Be2Zn2STe3 (space group P-4m2), Au_Be defect, 1 of 8 replaced by r²SCAN => a-axis lattice constant 4.036 Å, c lattice constant 11.61 Å, mean distance between the dopant and its 4 nearest neighbours 2.622 Å, ΔV_atom/V_atom 1.670 %